Within ωB97M-V//r2SCAN+rVV10, CO2 on AlN(0001) where each top Al atom carries either NH2 (three in four) or NH3 (one in four) (not dissociated, surface concentration 1.00E14 cm-2) (remark: not checked against measurements; the slab has an unscreened polarization field; at best metastable, as a reacted form is lower in r2SCAN+rVV10) is found to have an adsorption energy (negative if bound) of -0.24 eV.
CH2CHI on Rh(111) was studied in RPBE//rev-vdW-DF2 (remark: the same calculation in rev-vdW-DF2 missed its lab check; some starts fell apart, so it may be short-lived), where its adsorption energy (negative if bound) equals -0.79 eV and its formation energy (against CH4(g), HI(g) and H2(g)) equals 2.25 eV.
BH2I on Mo(321) was studied in optB88-vdW//rev-vdW-DF2 (remark: the same calculation in rev-vdW-DF2 missed its lab check), where its adsorption energy (negative if bound) equals -3.18 eV and its formation energy (against BH3(g), HI(g) and H2(g)) equals -3.88 eV.
acetic acid adsorbed on hydroxylated β-Ga2O3(010), with 5.8 terminal OH and 5.8 bridging OH per nm² (not dissociated, surface concentration 0.73E14 cm-2) was studied in HSE06-D3//r2SCAN+rVV10 (remark: not checked against measurements), where its adsorption energy (negative if bound) equals -1.32 eV.
(2,4-dimethylpentadienyl)(ethylcyclopentadienyl)ruthenium adsorbed on diamond(100)-(2×1), with one H on each dimer atom (not dissociated, surface concentration 0.99E14 cm-2) was studied in r2SCAN+rVV10 (remark: not checked against measurements), where its adsorption energy (negative if bound) equals -0.75 eV.
Within RPBE-D3//r2SCAN+rVV10, BCl3 on the (101) surface of α-cristobalite SiO2 carrying 4.9 Si–CH3 groups per nm² (not dissociated, surface concentration 0.61E14 cm-2) (remark: not checked against measurements) is found to have an adsorption energy (negative if bound) of -0.26 eV.
Within HSE06-D3//r2SCAN+rVV10, Si(OEt)4 adsorbed on Ge(100)-(2×1), with one Cl on each dimer atom (not dissociated, surface concentration 0.78E14 cm-2) (remark: not checked against measurements) is found to have an adsorption energy (negative if bound) of -0.61 eV.
Within RPBE//rev-vdW-DF2, Ru(CO)5 adsorbed on Ru(0001) precovered with 10.1 H per nm² (1.59 nm² cell) (remark: the same calculation in rev-vdW-DF2 missed its lab check on clean surfaces; a ligand is bound by another atom than usual; an adsorbed state may be short-lived; it may split as it lands; the search may have missed a lower arrangement of the layer) is found to have an adsorption energy (negative if bound) of -1.49 eV.
Ti(N(CH3)2)4 adsorbed on Si/Ti-terminated C54-TiSi2(131) (axes a < b < c) was studied in r2SCAN+rVV10//rev-vdW-DF2 (remark: the same calculation in rev-vdW-DF2 missed its lab check; some starts fell apart, so it may be short-lived), where its adsorption energy (negative if bound) equals -3.10 eV and its formation energy (against Ti(s), CH4(g), NH3(g) and H2(g)) equals 3.58 eV.
Hf(NMe2)4 adsorbed on a free monolayer of MoS2, with one top S in 16 missing (not dissociated, surface concentration 0.72E14 cm-2) was studied in rev-vdW-DF2//r2SCAN+rVV10 (remark: not checked against measurements; the gap nearly closes, so it's sensitive to the cell and method), where its adsorption energy (negative if bound) equals -0.79 eV.
adsorbed HBr on β-Si3N4(0001) with surface densities of 6.0 nm⁻² NH2 and 6.0 nm⁻² NH (not dissociated, surface concentration 0.67E14 cm-2) was studied in RPA@PBEsol//r2SCAN+rVV10 (remark: not checked against measurements; at best metastable, as a reacted form is lower in r2SCAN+rVV10), where its adsorption energy (negative if bound) equals -0.12 eV.
O2 adsorbed on Si-terminated ZrSi2(021) (axes c < a < b) was studied in optB88-vdW//rev-vdW-DF2 (remark: the same calculation in rev-vdW-DF2 missed its lab check; some starts fell apart, so it may be short-lived), where its adsorption energy (negative if bound) equals -2.99 eV and its formation energy (against H2O(g) and H2(g)) equals 1.78 eV.
Within RPBE-D3//r2SCAN+rVV10, BCl3 on hydroxylated m-HfO2(-111) (2.3 terminal OH, 2.3 bridging OH, 2.3 H2O per nm²) (not dissociated, surface concentration 0.76E14 cm-2) (remark: not checked against measurements; partly dissociated, with a bond stretched by over 18%; a bond of the surface opens) is found to have an adsorption energy (negative if bound) of -1.65 eV.
SiF4 adsorbate on CoSi2(111), Si-terminated was studied in rev-vdW-DF2 (remark: this method missed its lab check), where its adsorption energy (negative if bound) equals -0.20 eV and its formation energy (against HF(g), SiH4(g) and H2(g)) equals -5.35 eV.
dimethylaminotrimethylsilane (DMATMS) inhibitor on uncovered Al(111) (not dissociated, surface concentration 0.91E14 cm-2) was studied in r2SCAN+rVV10 (remark: this method missed its lab check), where its adsorption energy (negative if bound) equals -0.62 eV.
Within r2SCAN+rVV10//rev-vdW-DF2, AlH(CH3)2 on the mixed aluminum/scandium-terminated Al3Sc (111) surface (remark: the same calculation in rev-vdW-DF2 missed its lab check; some starts fell apart, so it may be short-lived) is found to have an adsorption energy (negative if bound) of -1.81 eV and a formation energy (against Al(s), CH4(g) and H2(g)) of 0.15 eV.